orthorhombic Hf2AlN (Immm, No. 71) | HSE06 | transverse acoustic velocity v_T in polycrystalline form 3.008 km s⁻¹ | Debye temperature from elastic wave velocities 396.6 K
monoclinic CsKAg2O4 (C2, No. 5) | PBEsol | transverse acoustic velocity v_T in polycrystalline form 1.514 km s⁻¹ | Debye temperature from elastic wave velocities 179.0 K